First-principles data

According to r2SCAN meta-GGA, the point defect Mo_Ga in ordered Ga0.875Al0.125As [F-43m, cubic] (ordered alloy, Wyckoff position 4a, coordinated by 4 As at an average distance of 2.46 Å) (remark: this charge state isn't settled) has a distance from the Mo atom to its nearest neighbour, As (charge 0) of 2.49 Å and a displacement of the Mo atom from the lattice site (charge 0) of 0.05 Å.